DFT results

r2SCAN+rVV10 run on Gd2GePo [R-3m] finished: mean atomic volume = 29.2 A^3/atom
r2SCAN run on Zr2Ti2GaC3 [P63/mmc] finished: absolute value of eQV_zz/h at the titanium nucleus = 11.0 MHz, highest Ti NQR frequency = 2.35 MHz, electric field gradient (EFG) V_zz at gallium nuclei = -15.4 ×10²¹ V/m², EFG asymmetry (Ga) = 0.00, absolute value of eQV_zz/h at the gallium nucleus = 63.5 MHz, highest Ga NQR frequency = 31.8 MHz
HSE06 run on Bi2SeS2 [Immm] finished: calculated E_g^dir = 1.32 eV, calculated energy gap including spin-orbit interaction = 0.41 eV, calculated lowest direct energy gap with spin–orbit effects = 0.44 eV
r2SCAN run on Pd4As [P-421c] finished: formation enthalpy = -0.30 eV atom⁻¹
r2SCAN run on HfNiRhZn [F-43m] finished: density of states at the Fermi energy = 0.65 per eV per atom
r2SCAN+U shifted to the HSE06 gap run on UV2O6 [P42/mnm] finished: real part of the refractive index at 589 nm with the electric field perpendicular to c = 3.04, n (E ∥ c, λ = 589 nm) = 2.59
r2SCAN+rVV10 run on TaF5 [C2/c] finished: Ta–F nearest-neighbor distance = 1.87 angstrom
r2SCAN+rVV10 run on Ba2ZnSb2 [Cmc21] finished: calculated logarithmic volume derivative of the minimum direct bandgap = -1.60 eV, bulk modulus B = 33.9 GPa
r2SCAN run on CuMnCrS4 [Imma] finished: bulk modulus B_0 = 93 GPa
r2SCAN run on LaMg3Pt [P21/m] finished: unscreened Drude ħω_p = 3.51 eV, minimum unscreened plasma energy over polarizations = 2.89 eV, position of the lowest plasmon resonance = 9.91 eV, negative of the ratio of the real to the imaginary part of the permittivity at 633 nm = 0.64, solar energy absorption of an opaque layer = 34 %, visible transmittance T_vis at a film thickness of 10 nm = 28 %
r2SCAN run on TiNbMoPd [P4mm] finished: mean Bader atomic volume of titanium = 10.4 Å³, mean Bader atomic volume of niobium = 14.9 Å³, mean Bader atomic volume of molybdenum = 18.9 Å³, mean Bader atomic volume of palladium = 20.4 Å³
r2SCAN+rVV10 run on Tl4Ce3InSe8 [R-3m] finished: mean atoms-in-molecules (AIM) charge on Tl = 0.55 e, mean atoms-in-molecules (AIM) charge on Ce = 1.80 e, mean atoms-in-molecules (AIM) charge on In = 1.20 e, mean atoms-in-molecules (AIM) charge on Se = -1.10 e
r2SCAN run on LaZnGaAl2 [I-4m2] finished: electric field gradient (EFG) V_zz at aluminum nuclei = 0.48 ×10²¹ V/m², EFG asymmetry (Al) = 0.23, absolute value of eQV_zz/h at the aluminum nucleus = 1.69 MHz, highest Al NQR frequency = 0.503 MHz
r2SCAN+rVV10 run on C13H10F3NO2 [P-1] finished: mean atomic volume = 9.0 A^3/atom
r2SCAN shifted to the HSE06 gap + spin-orbit coupling run on RbNaAgBi [P21/m] finished: calculated excess of the optical onset over the energy gap = 0.24 eV, direct absorption onset at α = 10 μm⁻¹ = 1.65 eV, α at 589 nm (direct transitions only) = 34 per μm, ideal PCE at 0.5 μm absorber thickness (direct transitions only) = 20.6 %
r2SCAN+rVV10 run on C10H15AuClOP [P-1] finished: formation enthalpy = -0.24 eV atom⁻¹